Simulation summary

Calculations on VSrO3F (P-62c) with r2SCAN+rVV10 yield a volume of 14 Å^3/atom.

Calculations on Sr3Nb2As4 (P21/m) with DFT-r2SCAN yield a theoretical density of 5.17 g cm⁻³, a decomposition energy ΔEd (compound minus competing phases) of 89 meV/atom, an atomization energy per atom of 4.32 eV per atom and a DOS at the Fermi level of 0.52 per eV per atom.

With DFT-r2SCAN, we obtain for GaMoLa (Cmcm) a calculated energy gap of 0.0 eV.

With r2SCAN+U, we obtain for CaMg6V5O12 (Cm) a total magnetic moment per atom of 0.0 μB per atom.

Calculations on the (100) surface of Zr4TaWTc4C5 (P4mm) with DFT-r2SCAN yield a surface energy σ of 2.0 J m-2.

Calculations on MgGd2O4 (Pnma) with DFT-r2SCAN (remark: the magnetic order is undecided) yield a largest local moment of 6.85 Bohr magnetons, a magnetisation μ0M of 0.00 T and an energy of the lowest non-ferromagnetic order relative to the ferromagnetic state of -3 meV per magnetic atom.

Calculations on TcFe2LiO6 (P1) with r2SCAN+U yield a largest local moment of 3.88 Bohr magnetons, a magnetisation μ0M of 0.23 T and an energy of the lowest non-ferromagnetic order relative to the ferromagnetic state of -164 meV per magnetic atom.

Calculations on AgInSe2 (R-3m) with r2SCAN+rVV10 yield a theoretical density of 7.13 g cm⁻³, a decomposition energy ΔEd (compound minus competing phases) of 23 meV/atom and an atomization energy per atom of 3.28 eV per atom. Measurements on AgInSe2 (I-42d) find a cohesive energy of 3.122 eV per atom (heat of atomization). Measurements on AgInSe2 (chalcopyrite, I-42d) find a density of 5.81 g/cm³ (X-ray).

With HSE06+D3, we obtain for CrP2N5 (P-1) an enthalpy of formation of -0.5 eV per atom.

With r2SCAN+U, we obtain for AgCrVO4 (Pma2) (remark: the magnetic order is undecided) a total magnetic moment per atom of 0.1 μB per atom.

Calculations on Mg5Si2O8F2 (P21/c) with diffusion Monte Carlo on cohesion (with LDA's fixed nodes) yield a DMC cohesive energy of 5.72 eV per atom.

With DFT-r2SCAN, we obtain for Ti3V2Fe10Sn2Ge2Sb (I4/mmm) a bulk elastic modulus of 146 GPa.